DFT results

Crystal  Case  Theory  Remark  Result
acid-hydrolytic rupture of the Si–N linkage of Si(NH2)2(OH)-N(SiH3)2 (a molecular model of silicon nitride) by H3O⁺ in aqueous media  3 further explicit waters, etchant at 1 mol/L, associative path  r2SCAN-D4/SMD//B3LYP-D4  this method missed its lab check; the change with temperature is unreliable; probably overstates the barrier, as another protonated group would leave first; ωB97M-V's Si-N barriers are far below those from measured etch rates  log10 of the reaction rate per bond in 1/s from the Eyring equation at 80 °C with 1 M etchant 3.4; log10 of the reaction rate per bond in 1/s from the Eyring equation at 160 °C with 1 M etchant 4.8
Ge–Si hydrolysis (cluster: Ge(GeH3)(SiH3)(OH)-SiH3, model for: SiGe, reagent and solvent: water)  3 further explicit waters, in pure water, direct path with no adduct  LC-ωPBE-D3(BJ)/SMD//B3LYP-D4  this method missed its lab check; the change with temperature is unreliable; ωB97M-V's barriers for Ge and SiGe are far above those from measured etch rates  log10 of the Eyring rate constant per bond (s⁻¹) in pure water at 80 °C -14.5; log10 of the Eyring rate constant per bond (s⁻¹) in pure water at 160 °C -10.9
aqueous HO2⁻ etch step that breaks the W-O bond of the WO3 model cluster WO2(OH)-OWO2OH but not the etchant's O-O bond  3 further explicit waters, etchant at 1 mol/L, a path on which the metal first binds the new group  ωB97M-V/C-PCM//B3LYP-D4  this method missed its lab check; the change with temperature is unreliable; rough, as its top isn't a saddle; the metal has fewer neighbors than in many solids, so may react far more easily than its film; the metal may hold too few waters; ωB97M-V's barriers on metals are below measured ones; forms with a further bridge, which can be much lower, were left out  log10 of the reaction rate per bond in 1/s from the Eyring equation at 80 °C with 1 M etchant 8.3
the aqueous cleavage of the Si-O bond of Si(NHSiH3)(OSiH3)(OH)-OSiH3 (a cluster model of silicon oxynitride) by water (helped by H3PO4)  3 further explicit waters, etchant at 1 mol/L, associative path  LC-ωPBE-D3(BJ)/SMD//B3LYP-D4  this method missed its lab check; the change with temperature is unreliable  log10 of the reaction rate per bond in 1/s from the Eyring equation at 80 °C with 1 M etchant -0.3; log10 of the reaction rate per bond in 1/s from the Eyring equation at 160 °C with 1 M etchant 0.1
Ge–Ge bond scission by aqueous OH⁻ in Ge(GeH3)(SiH3)(OH)-GeH3 (SiGe cluster model)  3 further explicit waters, etchant at 1 mol/L, associative path  LC-ωPBE-D3(BJ)/SMD//B3LYP-D4  this method missed its lab check; the change with temperature is unreliable; ωB97M-V's barriers for Ge and SiGe are far above those from measured etch rates  log10 of the reaction rate per bond in 1/s from the Eyring equation at 80 °C with 1 M etchant -2.3
Si–Si bond oxidation by H2O2 in the presence of HF in water (Si(SiH3)(OH)2-SiH3 cluster model of Si)  3 further explicit waters, etchant at 1 mol/L, its parts already together, multistep oxidation  r2SCAN-D4/SMD//B3LYP-D4  this method missed its lab check; the change with temperature is unreliable  log10 of the Eyring rate constant per bond (s⁻¹) at 80 °C and 1 M preassociated etchant 2.3
aqueous cleavage of the Si-O bond of Si(OH)2-O in the ring Si(OH)2O(SiH2O)4 (a cluster model of SiO2) by OH⁻  3 further explicit waters, etchant at 1 mol/L, associative path  ωB97M-V/C-PCM//B3LYP-D4  this method missed its lab check; the change with temperature is unreliable  log10 of the reaction rate per bond in 1/s from the Eyring equation at 80 °C with 1 M etchant 4.2
water-induced Ge–Ge bond scission in the Ge(OH)3-GeH3 cluster model of germanium in aqueous solution  3 further explicit waters, in pure water, associative path  PBE0-D3(BJ)/SMD//B3LYP-D4  this method missed its lab check; the change with temperature is unreliable; ωB97M-V's barriers for Ge and SiGe are far above those from measured etch rates  log10 of the Eyring rate constant per bond (s⁻¹) in pure water at 80 °C -10.8; log10 of the Eyring rate constant per bond (s⁻¹) in pure water at 160 °C -8.1
the aqueous cleavage of the Si-Si bond of SiH2-Si on an edge of a ten-atom cage cut from silicon and capped with H, as on a (100) face (a cluster model of silicon) by water  3 further explicit waters, in pure water, direct path with no adduct  ωB97M-V/C-PCM//B3LYP-D4  this method missed its lab check; the change with temperature is unreliable; rough, as its top isn't a saddle  log10 of the Eyring rate constant per bond (s⁻¹) in pure water at 80 °C -8.3; log10 of the Eyring rate constant per bond (s⁻¹) in pure water at 160 °C -5.9
GeH(GeH3)2–H + HF reaction in water (Ge–H cleavage, germanium cluster model)  3 further explicit waters, etchant at 1 mol/L, direct path with no adduct  LC-ωPBE-D3(BJ)/SMD//B3LYP-D4  this method missed its lab check; the change with temperature is unreliable; ωB97M-V's barriers for Ge and SiGe are far above those from measured etch rates  log10 of the reaction rate per bond in 1/s from the Eyring equation at 80 °C with 1 M etchant -10.4
the aqueous cleavage of the Si-H bond of SiH(GeH3)2-H (a cluster model of SiGe) by F⁻  3 further explicit waters, etchant at 1 mol/L, associative path  PBE0-D3(BJ)/SMD//B3LYP-D4  this method missed its lab check; the change with temperature is unreliable  log10 of the reaction rate per bond in 1/s from the Eyring equation at 80 °C with 1 M etchant -5.6
aqueous Ge(OH)3-OSiH3 + H2SO4 reaction (Ge–O cleavage, SiGe oxide cluster model)  3 further explicit waters, etchant at 1 mol/L, its parts already together, associative path  ωB97M-V/C-PCM//B3LYP-D4  this method missed its lab check; the change with temperature is unreliable  log10 of the Eyring rate constant per bond (s⁻¹) at 80 °C and 1 M preassociated etchant 5.5; log10 of the Eyring rate constant per bond (s⁻¹) at 160 °C and 1 M preassociated etchant 4.9
the aqueous cleavage of the Al-O bond of Al(OH)2(H2O)-OSi(OH)3 (a cluster model of a silicate of Al) by HCl  3 further explicit waters, etchant at 1 mol/L, its parts already together, a path on which the metal first binds the new group  PBE0-D3(BJ)/SMD//B3LYP-D4  this method missed its lab check; the change with temperature is unreliable; the metal has fewer neighbors than in many solids, so may react far more easily than its film; the metal may hold too few waters; ωB97M-V's barriers on metals are below measured ones; forms with a further bridge, which can be much lower, were left out  log10 of the Eyring rate constant per bond (s⁻¹) at 80 °C and 1 M preassociated etchant 5.1
aqueous cleavage of the Ge-Si bond of Ge(OSiH3)3-SiH3 (a cluster model of SiGe under its native oxide) by HF  3 further explicit waters, etchant at 1 mol/L, direct path with no adduct  PBE0-D3(BJ)/SMD//B3LYP-D4  this method missed its lab check; the change with temperature is unreliable; ωB97M-V's barriers for Ge and SiGe are far above those from measured etch rates  log10 of the reaction rate per bond in 1/s from the Eyring equation at 80 °C with 1 M etchant -17.0
HCl-induced splitting of the Si–N bond in a water-solvated silicon nitride cluster (Si(OH)3-NHSiH3)  3 further explicit waters, etchant at 1 mol/L, its parts already together, associative path  ωB97M-V/C-PCM//B3LYP-D4  this method missed its lab check; the change with temperature is unreliable; ωB97M-V's Si-N barriers are far below those from measured etch rates  log10 of the Eyring rate constant per bond (s⁻¹) at 80 °C and 1 M preassociated etchant 5.3
Si–N bond cleavage by F⁻ in the silicon nitride cluster model Si(NH2)(OH)2-NHSiH3 in aqueous solution  3 further explicit waters, etchant at 1 mol/L, associative path  r2SCAN-D4/SMD//B3LYP-D4  this method missed its lab check; the change with temperature is unreliable; ωB97M-V's Si-N barriers are far below those from measured etch rates  log10 of the reaction rate per bond in 1/s from the Eyring equation at 80 °C with 1 M etchant 2.9
cleavage by aqueous HF of the Si–N bond of Si(NH2)2-NH in cyclic Si(NH2)2NH(SiH2NH)2, a cluster model for silicon nitride  3 further explicit waters, etchant at 1 mol/L, associative path  PBE0-D3(BJ)/SMD//B3LYP-D4  this method missed its lab check; the change with temperature is unreliable; probably overstates the barrier, as another protonated group would leave first; ωB97M-V's Si-N barriers are far below those from measured etch rates  log10 of the reaction rate per bond in 1/s from the Eyring equation at 80 °C with 1 M etchant 7.1
NH2O⁻-mediated Si–N bond breaking in the Si(NH2)3-NHSiH3 cluster model of silicon nitride in water  3 further explicit waters, etchant at 1 mol/L, associative path  r2SCAN-D4/SMD//B3LYP-D4  this method missed its lab check; the change with temperature is unreliable; ωB97M-V's Si-N barriers are far below those from measured etch rates  log10 of the reaction rate per bond in 1/s from the Eyring equation at 80 °C with 1 M etchant 2.9
the aqueous cleavage of the Si-O bond of Si(CH(CH3)2)(OH)2-OSiH3 (a cluster model of a low-k film or a silane's monolayer) by HF  3 further explicit waters, etchant at 1 mol/L, associative path  LC-ωPBE-D3(BJ)/SMD//B3LYP-D4  this method missed its lab check; the change with temperature is unreliable  log10 of the reaction rate per bond in 1/s from the Eyring equation at 80 °C with 1 M etchant 0.8
Si-H bond cleavage in SiH(SiH3)2-H (Si cluster model) by aqueous F⁻  4 further explicit waters, etchant at 1 mol/L, associative path  PBE0-D3(BJ)/SMD//B3LYP-D4  this method missed its lab check; the change with temperature is unreliable  log10 of the reaction rate per bond in 1/s from the Eyring equation at 80 °C with 1 M etchant -4.1
cleavage of the Sc–O bond by H3PO4 in water for the Sc(OH)2(H2O)-OSc(OH)2(H2O) cluster model of Sc2O3  3 further explicit waters, etchant at 1 mol/L, a path on which the metal first binds the new group  ωB97M-V/C-PCM//B3LYP-D4  this method missed its lab check; the change with temperature is unreliable; the metal has fewer neighbors than in many solids, so may react far more easily than its film; the metal may hold too few waters; ωB97M-V's barriers on metals are below measured ones; forms with a further bridge, which can be much lower, were left out  log10 of the reaction rate per bond in 1/s from the Eyring equation at 80 °C with 1 M etchant 2.6; log10 of the reaction rate per bond in 1/s from the Eyring equation at 160 °C with 1 M etchant 4.3
cleavage by aqueous OH⁻ of the Si–N bond in the hydrogen-rich nitride or polysilazane cluster model SiH3-NHSiH3  3 further explicit waters, etchant at 1 mol/L, associative path  r2SCAN-D4/SMD//B3LYP-D4  this method missed its lab check; the change with temperature is unreliable; ωB97M-V's Si-N barriers are far below those from measured etch rates  log10 of the reaction rate per bond in 1/s from the Eyring equation at 80 °C with 1 M etchant 5.7
the aqueous cleavage of the In-As bond of InCl2(H2O)-AsH2 (a cluster model of InAs) by acid hydrolysis with H3O⁺  3 further explicit waters, etchant at 1 mol/L, hydrolysis  PBE0-D3(BJ)/SMD//B3LYP-D4  this method missed its lab check; the change with temperature is unreliable; the metal has fewer neighbors than in many solids, so may react far more easily than its film; the metal may hold too few waters; ωB97M-V's barriers on metals are below measured ones  log10 of the reaction rate per bond in 1/s from the Eyring equation at 80 °C with 1 M etchant 1.7; log10 of the reaction rate per bond in 1/s from the Eyring equation at 160 °C with 1 M etchant 1.8
Ga–O bond cleavage by HCl in the gallium silicate cluster model Ga(OH)2(H2O)-OSi(OH)3 in aqueous solution  3 further explicit waters, etchant at 1 mol/L, its parts already together, a path on which the metal first binds the new group  PBE0-D3(BJ)/SMD//B3LYP-D4  this method missed its lab check; the change with temperature is unreliable; the metal has fewer neighbors than in many solids, so may react far more easily than its film; the metal may hold too few waters; ωB97M-V's barriers on metals are below measured ones; forms with a further bridge, which can be much lower, were left out  log10 of the Eyring rate constant per bond (s⁻¹) at 80 °C and 1 M preassociated etchant 7.8